formula & symmetry & functional & remark & mean lattice thermal conductivity at 300 K with a single isotope of each element [W/(m K)] \\
\hline
zinc-blende GaAs & F-43m & PBEsol & doubtful & 36.31 \\